DFT results

r2SCAN meta-GGA gives MoPt2-type VNi2 (-1% (100) biaxial strain) a longest distance from V to its first shell of neighbours of 2.531 Å and a strain normal to the (100) plane of 0.994 %.